{"compound": "hydroxylated hexagonal La2O3(0001), with 10.0 OH per nm²", "system": "O atom (in C6H19N3OTa; bonded to H and Ta, and to 2 La of the surface; donating an H bond to O) of the adsorbed product of the step O-Ta(NMe2)4* + H2O → O-Ta(NMe2)3(OH)* + HNMe2 (earlier: Ta(NMe2)5 binds at O-H and loses NMe2 as HNMe2), coverage 0.83 per nm²", "method": "r²SCAN ΔSCF on r²SCAN+rVV10 geometries", "remark": "its lab check passed, but had no case like this; one of several forms of this termination; the surface is metastable, as it has a lower form; the substrate's O line converged slowly; the product may have lower forms; a little less sure, as it converged slowly", "core-level O 1s binding-energy shift (relative to the substrate's own line) [eV]": 2.58, "final-state (screening) part of the O 1s shift (relative to the substrate's own line) [eV]": 1.10}